We ran HSE06@PBE on PbAl2HfO6 (space group R32) and found that its calculated band gap is 3.8 eV.
When h-ScN (space group P63/mmc) is calculated with PBE, the calculated band gap is 0.4 eV. Experiment gives ScN (Fm-3m) a band gap of 0.9 eV.
When Ni3HgC (space group Pm-3m) is calculated with LAK, the calculated band gap is 0.0 eV.
We ran LDA on SrBi2 (space group Cmcm) (using the CaBi2 cell parameters) and found that its calculated band gap is 0.0 eV.